First-principles data

Within r²SCAN ΔSCF on r²SCAN+rVV10 geometries, an S atom (in F4S, which has no bond to the surface; bonded to 4 F) of reacted SF6 (split into F4S (with no bond to the surface) and 2 × F (on Si)) on Si(100)-(2×1):H with H–Si–Si–H dimers (coverage 0.85 per nm²) (remark: its lab check passed, but had no case like this; other products may be lower; less sure, as electrons probably drifted into a level that the hole pulls down; a charge-transfer final state, so the main line may lie higher) is found to have a S 2p3/2 core-electron binding energy (CEBE) from the adsorbate-free substrate's vacuum level on a scale anchored to one measured line of 174.04 eV.
a threefold-coordinated Si atom (O_3≡Si•) near the interface of SiO$_{2}$ on Si(001) (model 3) (3.6 Å into the amorphous SiO2 from interface 2, total charge 0, reaction: Si• + HCl → Si-Cl + H) was studied in LC-ωPBE (remark: one path at one site in one model; the released atom ends up bonded, not free; not checked against measurements), where its energy of the initial state with respect to the neutral dangling bond plus free HCl equals 0.09 eV, its apparent reaction barrier measured from the isolated neutral dangling bond and gaseous HCl equals 0.50 eV and its reaction energy ΔE$_{r}$ with non-interacting reactants and non-interacting products equals -0.38 eV.
Within LAK on r²SCAN geometries, an In atom (bonded to 4 O; to 5 O without the defect; 2.54 Å from the defect) at interstitial H (charge -1; as a hydroxyl; nearest metals Zn at 2.4 Å, Ga at 2.5 Å, In at 2.5 Å, In at 2.8 Å and Ga at 3.2 Å) in amorphous InGaZnO4 of low density (5.53 g/cm³) (remark: such values missed their lab check, which had only other elements; a learned potential made the glass; metals trap two of the electrons, and in HSE06 such forms are almost never as stable as charge +1; includes a lasting rearrangement of the glass; the sign means little, as η is near 1) is found to have a ¹¹⁵In nuclear quadrupole coupling constant (C_Q) of 253 MHz.
Within rev-vdW-DF2, In adatom on free-standing monolayer phosphorene (remark: depends on the cell's size; a carrier spreads over the cell; such values missed their lab check) is found to have an E(0/1+) - E$_{VBM}$ of 0.37 eV, an E$_{CBM}$ - E(0/1+) of 0.41 eV and a position of the +1/0 defect transition level relative to E$_{vac}$ of -4.78 eV.
Within PBEsol on r²SCAN+rVV10 geometries, perovskite-type LaYO$_{3}$ (stress-free, space group Pnma, pseudocubic axes a ≤ b ≤ c) (remark: not checked against measurements) is found to have an average a-axis dynamical effective charge of lanthanum of 4.30 e, a mean Born charge of lanthanum in the b direction of 4.30 e, a mean Z*$_{cc}$(La) of 3.70 e, an average a-axis dynamical effective charge of yttrium of 3.97 e, a mean Born charge of yttrium in the b direction of 3.97 e and a mean Z*$_{cc}$(Y) of 3.85 e.
Within r²SCAN+rVV10, polar orthorhombic (Pca21) Hf0.5Zr0.5O2 with Nb on 12.5% of the cation sites and compensating vacancies on 3.12% of the cation sites (stress-free, one quasi-random Zr14Hf13Nb4O64 cell) is found to have an effective CN of Nb of 5.9, a mean bond length around Nb of 2.020 angstrom, an effective CN of Hf of 6.7, a mean bond length around Hf of 2.127 angstrom, an effective CN of Zr of 6.6 and a mean bond length around Zr of 2.139 angstrom.
The reaction SiH2Cl2(g) → SiH2Cl* + Cl* (dissociative adsorption; SiH2Cl goes to the Ge atom and Cl to the Si atom) at the two atoms of one dimer (bare Si and bare Ge) on otherwise H-covered Si(001)-2×1 (2.36 nm² cell) was studied in HSE06-D3(BJ)//r²SCAN+rVV10 (remark: r2SCAN+rVV10 missed its lab check on barriers), where its forward reaction barrier from the adsorbed state equals 0.12 eV, its ΔE$_{TS}$ with reactants at infinite separation as reference equals -0.44 eV, its reverse barrier equals 1.83 eV and its overall energy barrier (largest rise from any state to a later one) equals 0.12 eV.
Within DFT (r2SCAN), an O atom (bonded to 1 In and 2 Zn; to 1 In and 3 Zn without the defect; 1.64 Å from the defect) at interstitial H (charge +1; as a hydroxyl; nearest metals Zn at 2.4 Å, Zn at 2.4 Å, Zn at 2.5 Å, Zn at 2.7 Å and Zn at 2.8 Å) in amorphous In-Ga-Zn oxide (In:Ga:Zn = 1:1:4) (remark: not checked against measurements; a learned potential made the glass; without the cell's charged background, about 0.2 eV higher per unit of positive charge; with the core hole its sign may differ) is found to have an initial-state O 1s core-level binding energy shift relative to the O average in the defect-free film of -0.24 eV and an initial-state O 1s core-level binding energy shift relative to the same atom in the defect-free structure of 0.05 eV.
wurtzite Zn$_{0.67}$Mg$_{0.33}$O with germanium substituted on 2.08% of cation sites and a compensating cation-vacancy concentration of 2.08% of cation sites (stress-free, one quasi-random Zn30Mg16GeO48 cell, uniform polarization reversal through the layered hexagonal structure) was studied in r²SCAN+rVV10, where its transition-state volume per cation equals 22.55 Å^3, its axial ratio c/a of the saddle-point configuration equals 1.347 and its theoretical bandgap energy (at the transition state) equals 1.85 eV.
the gas-phase dissociative electron attachment e⁻ + HfEt(NMe2)3 → HfEt(NMe2)2 + NMe2⁻ was studied in ωB97M-V//ωB97X-D3(BJ) (remark: not checked against measurements), where its 0 K thermochemical threshold energy equals 3.81 eV.
Bi_Se defect in a free-standing 2H-WSe$_{2}$ monolayer was studied in rev-vdW-DF2, where its stable defect charge q (E$_{F}$ = midgap) equals -1 e.
F on a lattice site in diamond (carbon) (charge +2, spin 1/2, about C3v symmetry, nucleus: C with 4 C at 1.53 to 1.55 Å, 2.53 Å from the atom with the most spin, mean of 3 alike, the higher in isotropic coupling's size of 2 such) was studied in PBEsol on HSE06 geometries, where its isotropic HFCC for ¹³C equals 9.08 MHz, its anisotropic ¹³C HFC A$_{aniso}$ (A∥ = A$_{iso}$ + 2A_aniso) equals 0.55 MHz and its Voronoi atomic spin population ρ equals 0.006 electrons.
Within scalar-relativistic r²SCAN, a single gas-phase pair of neutral Ni and Kr atoms (lowest electronic state found, head-on collision, by centre-of-mass energy) (remark: not checked against measurements) is found to have an internuclear separation at closest approach for E = 1 eV of 2.010 angstrom, an internuclear separation at closest approach for E = 3 eV of 1.745 angstrom, an internuclear separation at closest approach for E = 10 eV of 1.498 angstrom, an internuclear separation at closest approach for E = 30 eV of 1.265 angstrom, an internuclear separation at closest approach for E = 100 eV of 1.008 angstrom and an internuclear separation at closest approach for E = 300 eV of 0.799 angstrom.
Within r²SCAN+rVV10, AlCl3 adsorbed on α-quartz SiO2(0001) with 9.7 F per nm² (coverage 0.70 per nm², intact) is found to have a shortest Al_ads–F_surf bond distance of 1.96 angstrom and a largest Al-Cl bond length change upon adsorption of 0.028 angstrom.
the aqueous conversion of [Bi(NH3)5(H2O)2]³⁺ (distorted pentagonal bipyramidal, singlet) to [Bi(NH3)5(H2O)]³⁺ (octahedral, singlet) (balanced by liquid water) was studied in LC-ωPBE-D3(BJ)/SMD//B3LYP-D4 with no outer waters (remark: not checked against measurements), where its ΔG° at 25 °C equals -8.5 kJ/mol.
Within r²SCAN+rVV10, bis(cyclopentadienyl)ruthenium adsorbed on a full inhibitor layer of butylphosphonic acid (bound by BuPO3H2 → PC4H10O3* + ½ H2; 5.7 per nm²) on clean Ru(0001) surface (1.57 nm² cell) (remark: not checked against measurements; the reference layer relaxed to a lower form) is found to have an energy change on adsorption of the intact molecule (negative if bound) of -0.56 eV.
the bimolecular gas-phase exchange GaF$_{3}$ + Zn(C$_{2}$H$_{5}$)$_{2}$ → Ga(C$_{2}$H$_{5}$)F$_{2}$ + Zn(C$_{2}$H$_{5}$)F was studied in r²SCAN-D4//ωB97X-D3(BJ) (remark: not checked against measurements), where its ΔH$_{r}$(T = 298 K) equals -60.6 kJ/mol.
Within rev-vdW-DF2, splitting of Rh(CH$_{3}$)(CO)$_{2}$* into Rh(CO)$_{2}$* + CH$_{3}$* on the mixed aluminum/rhodium-terminated RhAl(110) surface (remark: this method missed its lab check) is found to have an activation energy from the adsorbed reactant of 0.47 eV.
A Ga atom (bonded to 4 O; 3.18 Å from the defect) at interstitial H (charge -1; as H on metal; nearest metals In at 1.8 Å, In at 1.9 Å, Ga at 2.8 Å, Ga at 3.2 Å and In at 3.5 Å) in amorphous In-Ga mixed oxide with a molar In-to-Ga ratio of 3:1 was studied in LAK on r²SCAN geometries (remark: such values missed their lab check; a learned potential made the glass; usually not the lowest form at this charge), where its gallium-71 quadrupolar coupling C_Q equals -20.0 MHz.
the reaction CpH* → (Cp)* + H* on Rh(111) precovered with 7.9 CO per nm² (1.01 nm² cell) was studied in harmonic transition-state theory on r²SCAN+rVV10//rev-vdW-DF2 (remark: the same calculation in rev-vdW-DF2 missed its lab check on clean surfaces' barriers; any barrier to entering the layer is left out; the slab's lower magnetic state isn't used), where its log10 of the reactive sticking coefficient at 300 °C, neglecting site blocking by the layer equals 0.0.
An O atom (bonded to 3 In and 1 Zn; 3.13 Å from the defect) at an O vacancy (charge 0; the missing O was bonded to 2 In and 2 Zn; nearest metals Zn at 1.6 Å, In at 1.9 Å, In at 2.2 Å, Zn at 2.4 Å and In at 3.5 Å) in amorphous oxide with a metal composition of In:Ga:Zn = 2:1:1 was studied in HSE06 on r²SCAN geometries (remark: such values missed their lab check; a learned potential made the glass), where its ¹⁷O NMR quadrupolar coupling parameter C_Q equals 1.53 MHz.
Within DFT (r2SCAN), a Ga atom (neighbours O at 1.83, 1.88, 1.93, 1.95 and 2.14 Å; nearest metal Ga at 2.91 Å; 3.73 Å from the defect) at interstitial H (charge 0; as a hydroxyl; nearest metals Ga at 2.2 Å, Ga at 2.6 Å, Ga at 2.7 Å, Ga at 2.7 Å and Ga at 2.7 Å) in amorphous Ga2O3 (remark: not checked against measurements; a learned potential made the glass; this method's Ga and In couplings were 30 to 70% too small in two measured radicals; the isotropic part lacks core polarization; this form is never the stable one in HSE06) is found to have a ⁶⁹Ga isotropic hyperfine coupling constant of -19.1 MHz, a principal hyperfine parameter A$_{ii}$(⁶⁹Ga), smallest by absolute value of -18.8 MHz, a gallium-69 principal hyperfine parameter A of intermediate magnitude of -18.9 MHz and a largest-magnitude principal component of the gallium-69 hyperfine interaction of -19.5 MHz.
Within B2GP-PLYP-D3(BJ)//ωB97X-D3(BJ), gaseous Ru(acac) (name: (acetylacetonato)ruthenium) (remark: not checked against measurements; not a one-electron transition, so may not be a spectrum's first strong band) is found to have an anion vertical detachment energy of 0.84 eV.
Within transition-state theory on rev-vdW-DF2//r²SCAN+rVV10, methoxo(methyl)bis(methylcyclopentadienyl)hafnium adsorbed on non-crystalline Al$_{2}$O$_{3}$ with 7.2 surface OH groups per square nanometer (2.22 nm² cell) (remark: not checked against measurements; includes a rearrangement of the surface; one patch of a glass that a learned potential made; the slab has a lower form) is found to have an Arrhenius activation energy E$_{a}$,des for desorption of the intact molecule, T = 250 °C of 1.02 eV, a log10 of the first-order rate constant for molecular desorption in s⁻¹ at 150 °C of 10.5 and a log10 of the first-order rate constant for molecular desorption in s⁻¹ at 250 °C of 12.9.
Within transition-state theory on optB88-vdW//r²SCAN+rVV10, the reaction SiMe3(NEt2) → SiMe3* + NEt2* (SiMe3(NEt2) = (diethylamino)trimethylsilane) on clean (100) surface of TiN (1.16 nm² cell, gas at 10 Pa) (remark: r2SCAN+rVV10 missed its lab check on sticking probabilities; with estimated vibrations) is found to have a decadic logarithm of the rate coefficient in s⁻¹ for reaction out of the adsorbed state at 250 °C of -1.4.
Within LAK ΔSCF on r²SCAN geometries, an O atom (bonded to 2 Hf at 2.09 to 2.31 Å, 1 Ti at 2.19 Å and 1 La at 2.34 Å; bonded to the added La; 2.1 Å into the amorphous HfO2 from the electrode's outer plane) at La on Hf's site (2.9 Å into the amorphous HfO2 from the electrode's outer plane) in a stack of MIM capacitor with TiN(001) electrodes, amorphous HfO$_{2}$ and amorphous SiO$_{2}$ dielectrics and 1.7 added O per nm² (remark: atoms' shifts narrowly missed their lab check; one small model of the interface; includes a wider rearrangement of the stack; the shift's zero is unsure by a few tenths of an eV) is found to have a shift in the oxygen 1s core-electron binding energy from its mean between 3 and 5.5 Å from the metal in defect-free amorphous HfO$_{2}$ of -0.77 eV.
Within rev-vdW-DF2, CH2OH adsorbed on Ni-terminated δ-Ni2Si(100) (axes b < a < c) is found to have a smallest bond length between C of the adsorbate and Ni of the surface of 1.97 angstrom, a smallest bond length between O of the adsorbate and Ni of the surface of 2.07 angstrom, a C–H bond length in the adsorbate of 1.10 angstrom, a C–O bond length in the adsorbate of 1.47 angstrom and an O–H bond length in the adsorbate of 0.98 angstrom.
a vacancy of Mo in free-standing monolayer MoSSe (Janus 2H) was studied in dielectric-dependent range-separated hybrid r²SCAN, where its stable defect charge q (E$_{F}$ = midgap) equals 0.00 e, its upper limit of the stable charge-state range equals 1 e and its minimum stable defect charge q$_{min}$ equals -2 e.
a supported Au_4 cluster on bare GaN(10$\bar{1}$0) (lowest form found, unreacted with the surface) was studied in rev-vdW-DF2 (remark: the same calculation in r2SCAN+rVV10 missed its lab check; a larger cell may hold a lower, longer shape), where its energy per atom to break the cluster up completely into isolated adatoms on the surface equals 0.75 eV, its energy to remove one atom from the cluster as an isolated adatom equals 1.15 eV, its E/atom above the bulk metal equals 0.62 eV, its per-atom atomization energy of the supported cluster, to free atoms and the bare surface equals 2.75 eV and its energy to split into supported clusters of 2 and 2 atoms equals 0.51 eV.
Within optB88-vdW//rev-vdW-DF2, the reaction H2* + O* → OH* + H* on Mo/N-terminated β-Mo2N(001) (remark: the same calculation in rev-vdW-DF2 missed its lab check) is found to have an activation energy E$_{a}$ (reference: reactants adsorbed separately) of 0.57 eV.
the electron-impact fragmentation of InH$_{3}$(PH$_{3}$) gas into the anion InH$_{3}$⁻ and the cation PH$_{3}$⁺ was studied in ωB97M-V//ωB97X-D3(BJ) (remark: not checked against measurements), where its 0 K thermochemical threshold energy equals 9.70 eV.
Within HSE06 on r²SCAN geometries, an In atom (bonded to 6 O; 2.75 Å from the defect) at an O vacancy holding two H (charge +2; as one H on metal and a hydroxyl; the missing O was bonded to 3 In; nearest metals In at 2.0 Å, In at 2.2 Å, In at 2.2 Å, Ga at 3.0 Å and Zn at 3.1 Å) in amorphous oxide with a metal composition of In:Ga:Zn = 4:2:3 (remark: such values missed their lab check, which had only other elements; a learned potential made the glass; the sign means little, as η is near 1) is found to have a ¹¹⁵In nuclear quadrupole coupling constant (C_Q) of 211 MHz.